First-principles data

At the HSE level, CSi5N8 in No. 166 shows a theoretical lowest direct band-gap energy E_dir of 0.718 eV.

At the GGA-PBEsol level, Ca2TiReO6 in No. 225 shows a near-Fermi-level density of states (DOS, window half-width ≈ 0.2 eV) of 0.391 states/eV per atom.

According to GGA-PBEsol, NaAgTa2O6 in No. 146 has a frequency of the lowest Γ-point optical mode (negative values denote imaginary frequencies) of 36.12 1/cm.

At the PET-OMat-S (machine-learned potential) level, ordered W0.25Mo0.75N in No. 156 (+0.8% isotropic strain within the (0001) plane) shows a volume of 10 Å³ per atom.

According to DFT-LDA, RuIrGeSi in No. 99 (-1% isotropic strain within the (001) plane) has a near-Fermi-level density of states (DOS, window half-width ≈ 0.2 eV) of 0.417 states/eV per atom and a mean Fermi speed of 5.661 10⁵ m/s.

At the HSE06@PBE level, ordered Ge0.25Si0.75 in No. 31 (+1.5% isotropic strain within the (001) plane) (remark: doubtful: the step to a band edge, which was taken from another method's bands, may not hold here) shows a theoretical electronic band gap of 0.8 eV.

At the GGA-PBE level, SnGeSi2O8 in Immm (+4.5% shear strain between [001] and [100]) shows a directional harmonic mean hole mass ⟨1/mh*⟩⁻¹ of 1.350 m_0, an elastic strain energy of 5.658 meV atom⁻¹ and a σ_shear of 4.150 GPa.

According to MACE-MPA-0 (machine-learned potential), CoNi3GeSi3 in No. 6 (+1% isotropic strain within the (001) plane) has a volume of 12 Å³ per atom.